r2SCAN predicts that ordered Ta$_{0.5}$Nb$_{0.5}$C (P3m1) (on the lattice of TaNbN2) has a density of states within about 0.4 eV of the Fermi level of 0.610 states/eV per atom.

r2SCAN gives CsCl-type RuAl (-2.4% biaxial strain in the (001) plane) a density of 8.232 g/cm³, a mean distance to the nearest neighbour of 2.561 Å, a shortest distance from Ru to its first shell of neighbours of 2.561 Å, a longest distance from Ru to its first shell of neighbours of 2.561 Å and a strain normal to the (001) plane of 2.266 %. In the lab, unstrained RuAl (CsCl type (B2), Pm-3m) shows a density of 7.87 g/cm³ (theoretical density).

PBEsol gives LaNi$_{2}$Si$_{2}$ (I4/mmm) (on the lattice of LaNi2Ge2) a density of states within about 0.2 eV of the Fermi level of 0.777 states/eV per atom.

PBE gives HfNbV$_{2}$O$_{8}$ (C2/m) a density of 6.141 g/cm³, a mean distance to the nearest neighbour of 1.990 Å, a lattice constant a of 9.385 Å, a lattice constant b of 6.153 Å, a lattice constant c of 4.695 Å and a β of the conventional cell of 90.33 °.

AM05 gives YGaAlN$_{3}$ (Cm) (remark: doubtful: it includes the strain energy of another functional's geometry) a formation energy of -1.1 eV/atom.

PET-MAD-S 1.6+D3(BJ) (machine-learned potential) gives Tl$_{3}$AlGa$_{2}$S$_{3}$Se$_{3}$ (Cm) a bulk modulus of 32 GPa.

PBE gives Ta$_{2}$WMo$_{2}$C$_{5}$ (P3m1) (+1% biaxial strain in the (0001) plane) a calculated band gap of 0.0 eV.

PBEsol gives hcp Pd a density of states within about 0.2 eV of the Fermi level of 2.295 states/eV per atom, a mean Fermi velocity of 2.522 10⁵ m/s, a shear modulus (Hill average) of 44.31 GPa, a Young's modulus (Hill average) of 123.9 GPa, an elastic constant C11 of 278.2 GPa and an elastic constant C12 of 189.5 GPa. When Pd (Fm-3m) is measured, the shear modulus is 44.1 GPa (polycrystal, 293 K) and the Young's modulus is 113 GPa (291 K).

PBE predicts that ordered Sn$_{0.5}$Si$_{0.5}$C (P$\bar{4}$m2) has a formation energy of 0.4 eV/atom.

rev-vdW-DF2 predicts that TaNb$_{2}$C$_{3}$ (Immm) (-2.25% uniaxial strain along [001], other dimensions held) has a density of states within about 0.2 eV of the Fermi level of 0.328 states/eV per atom, an energy relative to the unstrained cell of 10.85 meV/atom and a uniaxial stress, positive in tension of -14.30 GPa.

r2SCAN predicts that YScInN$_{3}$ (C2/m) has a density of 6.204 g/cm³, a mean distance to the nearest neighbour of 2.289 Å, a lattice constant a of 11.08 Å, a lattice constant b of 3.340 Å, a lattice constant c of 9.323 Å and a β of the conventional cell of 115.5 °.

PBEsol gives LaYAl2O6 (P4/mmm) a mean electron effective mass of 0.50 m_e.

PBE gives cubic Cs$_{3}$Sb (Fm$\bar{3}$m) (+1.2% uniaxial strain along [110]) a mean electron effective mass of 0.17 m_e.

PET-MAD-S 1.6 (machine-learned potential) predicts that Ba$_{2}$TiSnO$_{6}$ (P4/mmm) has a volume of 13 Å³/atom.

rev-vdW-DF2 predicts that ZrSSe (P3m1) has a shear modulus (Hill average) of 24.80 GPa, a Young's modulus (Hill average) of 60.76 GPa, an elastic constant C11 of 124.1 GPa, an elastic constant C12 of 26.40 GPa and an elastic constant C13 of 10.18 GPa.

PBE gives ordered AlP$_{0.5}$As$_{0.5}$ (P$\bar{4}$m2) (+2.4% biaxial strain in the (001) plane) a lattice constant a of 4.068 Å, a lattice constant c of 5.485 Å, a density of 2.925 g/cm³, a mean distance to the nearest neighbour of 2.439 Å, a shortest distance from As to its first shell of neighbours of 2.482 Å and a longest distance from As to its first shell of neighbours of 2.482 Å.